| Crystal | Space group | System | Functional | Remark | Result |
|---|---|---|---|---|---|
| Ag2SiO3 | P212121 | +1.5% biaxial strain in the (001) plane, other dimensions held | r2SCAN | - | hole mass (harmonic mean over directions) 2.150 m_e; energy relative to the unstrained cell 3.430 meV/atom; mean in-plane stress, positive in tension 2.996 GPa |
| monoclinic C2N2O6S2 | C2/c | at a pressure of 3 GPa | LDA | doubtful | hole mass (harmonic mean over directions) 5.651 m_e |
| monoclinic Sr5N2Se2 | C2/m | at a pressure of 8 GPa | MGGAC | - | hole mass (harmonic mean over directions) 1.021 m_e |
| GaTlF6 | R-3 | - | r2SCAN | doubtful | hole mass (harmonic mean over directions) 2.788 m_e |
| rhombohedral RbYIn2Br6 | R3 | - | vdW-DF-cx | - | hole mass (harmonic mean over directions) 1.401 m_e |
| YAgSSe | P21 | at 6 GPa | PBEsol | - | hole mass (harmonic mean over directions) 0.414 m_e |
| BeZnTe2 | Pm | Pm order with 58% unlike pairs | AM05 | - | hole mass (harmonic mean over directions) 0.349 m_e |
| rhombohedral RbLaS2 | R-3m | - | LDA | - | hole mass (harmonic mean over directions) 0.762 m_e |
| monoclinic Y2LuScS6 | C2/m | - | PBEsol | - | hole mass (harmonic mean over directions) 0.630 m_e |
| rhombohedral In3Al4P4As3 | R3m | at a pressure of 4.5 GPa | PBEsol | - | hole mass (harmonic mean over directions) 0.235 m_e |
| HfGeN2O | Cc | -0.5% biaxial strain in the (001) plane | TASK | doubtful | hole mass (harmonic mean over directions) 2.952 m_e |
| orthorhombic PbZn2O3 | Immm | - | AM05 | - | hole mass (harmonic mean over directions) 0.781 m_e |
| rhombohedral Zn5S3Se2 | R3m | uniaxial strain ∥ [0001]: -2.25%, transverse dimensions constant | r2SCAN | - | hole mass (harmonic mean over directions) 0.424 m_e; energy relative to the unstrained cell 4.907 meV/atom; uniaxial stress, positive in tension -3.220 GPa |
| orthorhombic BaPb2Hf3O9 | Cmmm | - | r2SCAN | doubtful | hole mass (harmonic mean over directions) 1.698 m_e |
| Pb2ZnS2Se | Cmc21 | - | WC | - | hole mass (harmonic mean over directions) 0.768 m_e |
| Mg2LaTaO6 | C2/m | - | PBEsol | doubtful | hole mass (harmonic mean over directions) 1.667 m_e |
| tetragonal Zn4S2SeTe | I-42m | - | r2SCAN | - | hole mass (harmonic mean over directions) 0.320 m_e |
| monoclinic Au2GeSe3 | Cc | - | TASK | - | hole mass (harmonic mean over directions) 0.801 m_e |
| monoclinic C2H6Zn | P21/c | - | mBEEF | doubtful | hole mass (harmonic mean over directions) 2.168 m_e |
| triclinic Ag3AuHg2O8 | P-1 | - | optB88-vdW | - | hole mass (harmonic mean over directions) 3.673 m_e |
| Mg2LaBiO6 | R3 | - | LDA | - | hole mass (harmonic mean over directions) 2.363 m_e |
| hexagonal Li2NbVTe4 | P-6m2 | - | PBEsol | - | hole mass (harmonic mean over directions) 1.244 m_e; shear modulus (Hill average) 35.96 GPa; Young's modulus (Hill average) 88.50 GPa; elastic constant C11 113.9 GPa; elastic constant C12 30.07 GPa |
| rhombohedral Zn2CrAl3O8 | R-3m | - | MS-B86bl | doubtful | hole mass (harmonic mean over directions) 4.721 m_e |
| trigonal Cs6OSe2 | P-3m1 | at a pressure of 0.5 GPa | LDA | doubtful | hole mass (harmonic mean over directions) 1.000 m_e |
| monoclinic KAuCl4 | P21/c | uniaxial strain ∥ [010]: +2.4%, transverse dimensions constant | PBEsol | - | hole mass (harmonic mean over directions) 2.655 m_e; energy relative to the unstrained cell 0.374 meV/atom; uniaxial stress, positive in tension 0.307 GPa |
| tetragonal Cd2GeO4 | I4/mmm | - | BEEF-vdW | - | hole mass (harmonic mean over directions) 1.741 m_e; shear modulus (Hill average) 60.02 GPa; Young's modulus (Hill average) 158.0 GPa; elastic constant C11 208.1 GPa; elastic constant C12 83.89 GPa |
| triclinic C6H2B2F2Se4 | P-1 | - | rVV10 | doubtful | hole mass (harmonic mean over directions) 1.936 m_e |
| orthorhombic PbCa3S4 | Cmmm | - | BEEF-vdW | - | hole mass (harmonic mean over directions) 0.723 m_e |
| WMoO6 | - | sheet | LDA+SOC | - | hole mass (harmonic mean over directions) 1.196 m_e |
| rhombohedral K5AgAs2 | R-3m | - | PBEsol | doubtful | hole mass (harmonic mean over directions) 2.292 m_e |
| monoclinic C5H4F2OS2 | C2/c | - | LDA | doubtful | hole mass (harmonic mean over directions) 3.566 m_e |
| cubic PbHfS3 | Pm-3m | - | PBEsol | doubtful | hole mass (harmonic mean over directions) 0.742 m_e |